Calculated properties

Sc4As3Se (Cmmm), neutral arsenic vacancy (VAs) (site 2 of 2), relative to the pure elements, supercell of 32 atoms | DFT-HSE06 (remark: doubtful: it includes the strain energy of another functional's geometry) | defect formation energy: 3.80 eV
Al4B3P3As4 (R3m), neutral phosphorus vacancy (VP) (site 1 of 3), relative to the pure elements, supercell of 56 atoms | PET-OMat-S+D3(BJ) (machine-learned potential) | defect formation energy: 3.09 eV
CrNbCN (R3m), neutral Cr-on-Nb antisite, 28-atom cell, from the pure elements | OFR2 (remark: doubtful: it includes the strain energy of another functional's geometry) | defect formation energy: 1.81 eV
Y5InGa2 (I4/mcm), neutral oxygen in an interstitial position (O_i), relative to the pure elements, supercell of 32 atoms | DFT-PBEsol (remark: doubtful: it relaxed to a cell whose proportions differ from the given one's by over 8%) | defect formation energy: -6.22 eV
RbKSe5 (Cm), neutral potassium vacancy (VK), relative to the pure elements, supercell of 28 atoms | DFT-r2SCAN | defect formation energy: 3.03 eV
RbAuZnS2 (Cmme), neutral zinc-on-gold antisite (ZnAu), relative to the pure elements, supercell of 30 atoms | PBEsol+D3(BJ) (remark: doubtful: it includes the strain energy of another functional's geometry) | defect formation energy: 0.92 eV
ordered Sn0.3Ge0.1Si0.6 (Cm), neutral germanium-on-silicon antisite (GeSi) (site 1 of 6), relative to the pure elements, supercell of 30 atoms | DFT-r2SCAN | defect formation energy: -0.09 eV
MgSn4ZnO6, neutral magnesium-on-tin antisite (MgSn) (site 3 of 4) in a sheet, relative to the pure elements, supercell of 36 atoms | MACE-MPA-0 (machine-learned potential) | defect formation energy: -2.08 eV
ordered ZnSe0.4Te0.6 (Imm2), neutral zinc vacancy (VZn) (next to 3 Se and 1 Te), relative to the pure elements, supercell of 30 atoms | SevenNet-l3i5 (machine-learned potential) | defect formation energy: 2.03 eV
CaZn4Ge3 (P4/mmm), neutral calcium vacancy (VCa), relative to the pure elements, supercell of 32 atoms | DFT (LDA) (remark: doubtful: it includes the strain energy of another functional's geometry) | defect formation energy: 2.40 eV
Zr6CoSe2 (P31m), neutral hydrogen in an interstitial position (H_i), relative to the pure elements, supercell of 27 atoms | MACE-MPA-0 (machine-learned potential) | defect formation energy: -0.44 eV
ordered Sn0.375Ge0.4375Si0.1875 (Pm), neutral germanium-on-tin antisite (GeSn) (site 3 of 6), relative to the pure elements, supercell of 32 atoms | DFT-HSE06 (remark: doubtful: it includes the strain energy of another functional's geometry) | defect formation energy: -0.33 eV
CdHgZnS3 (P1), neutral sulfur vacancy (VS) (site 4 of 4), relative to the pure elements, supercell of 24 atoms | r2SCAN+D3(BJ) (remark: doubtful: it includes the strain energy of another functional's geometry) | defect formation energy: 2.86 eV
VMo3N4 (P-6m2), neutral H interstitial, 32-atom cell, from the pure elements | DFT-PBEsol | defect formation energy: 1.03 eV
CaLaCo4 (F-43m), neutral calcium vacancy (VCa), relative to the pure elements, supercell of 24 atoms | DFT-PBEsol | defect formation energy: 0.86 eV
Ti5O (C2/c), neutral N interstitial, 36-atom cell, Ti-rich | DFT-r2SCAN | defect formation energy: -4.13 eV